DFT results

Crystal, Symmetry, Case, Method, Remark, Result
Y2Ru2O7, Fd-3m, -1% biaxial strain in the (001) plane, HSE06, "doubtful: the run may have ended in a false, metastable or unconverged electronic or spin state", magnetic moment 0.0 μ_B/atom
BaPtAs₂, "Cmcm, No. 63", -, r2SCAN, doubtful: it includes the strain energy of another functional's geometry, formation energy per atom -1.0 eV atom⁻¹